First-principles data

[DFT-r2SCAN] RbCrO2 (space group No. 166): bulk modulus B_0 = 126 GPa
[DFT-r2SCAN] Mn3Co3Ga2 (space group No. 47) (remark: the magnetic order is undecided): maximum magnetic moment on an individual atom = 3.58 μ_B, saturation magnetization = 1.75 T, abs(P(E_F)) = 22 %, energy by which FM order is favored over the best competing order = 2 meV per magnetic atom
[the study of doping limits (r²SCAN+rVV10, against HSE06's band edges)] Mg2SnSiAs4 (space group I-4): depth of the n-type pinning level below the bottom of the conduction band = 0.28 eV, p-type doping limit above the VBM = 0.46 eV, larger of the n-type and p-type doping limits = 0.46 eV
[the study of doping limits (r²SCAN, against HSE06's band edges)] B4As3P (space group No. 26): depth of the n-type pinning level below the bottom of the conduction band = -0.09 eV, p-type doping limit above the VBM = -1.05 eV